{"compound": "SnAu₃Ag (001) surface", "space_group": "C2/c", "system": "d_slab = 9.7 Å", "method": "HSE06", "remark": "doubtful: the cells may differ in a second way, such as a distortion that only some of them made, so their differences needn't come from the stated change", "work function [eV]": 4.72}